DFT results

## Al3Co2La3 (space group No. 63)
r²SCAN results
largest atomic moment: 1.41 μB
magnetisation: 0.14 T
size of the spin polarisation at Fermi level: 25 %
lead of parallel spins over the best other order: 6 meV per magnetic atom

## YRh2 (space group P63/mmc), (10-11) surface
r2SCAN+rVV10 results
work function: 3.36 eV

## InHg (space group No. 166)
r2SCAN+rVV10 results
shear modulus: 8 GPa
Young's modulus: 23 GPa

## SnAgSc (space group No. 189)
r²SCAN results
computed band gap: 0.00 eV

## La7Ge3 (space group No. 186)
r²SCAN results
shear modulus: 23 GPa
Young's modulus: 59 GPa

## ReInSr2O6 (space group No. 14)
r²SCAN results
volume: 13.2 Å³/atom

## Ca3InV4(PO4)8 (space group Cm)
r2SCAN+U results
remark: the magnetic order is undecided
magnetic moment: 0.10 μB/atom

## (0001) Ti4CH3 surface (space group No. 166)
r²SCAN results
adsorption energy of N by r2SCAN: -3.52 eV